Computed values

Calculations on NaLi₅Sn₂ in R3m with DFT-r2SCAN yield a cell volume per atom of 19.9 Å3/atom.
Calculations on Al4SnS4 in Pa-3 with DFT-r2SCAN yield a static k value of 9.1.
Calculations on Sr₂Y₃As₃ in I4/mmm with DFT-r2SCAN yield a theoretical band-gap energy of 0.00 eV.
Calculations on Li₃Ga in Fm-3m with DFT-PBEsol yield an E_form of -0.21 eV atom⁻¹.